- methylboron dichloride (100 °C): PBE-D3 reaction energy on the oxide surface -0.52 eV, decimal logarithm of the selectivity in favour of oxide -3.16, log₁₀ of the exposure needed for conformal coating of the hole (Pa·s) 1.62